DFT results

| Crystal | Functional | Remark | per-path rate constant for adatom hopping on the terrace at 250 °C [s⁻¹] | per-path rate constant for adatom hopping on the terrace at 400 °C [s⁻¹] |
|---|---|---|---|---|
| a single Al adatom at a B step (with a triangular microfacet), with Si in every second site of its edge, of Al(111) | transition-state theory on RPBE with r²SCAN+rVV10's prefactor | the same calculation in r2SCAN+rVV10 missed its lab check on barriers; a lower route may have been missed; the added element's arrangement is assumed; only a scale, as the barrier is under 3 kT | 4.4e+11 | 7.3e+11 |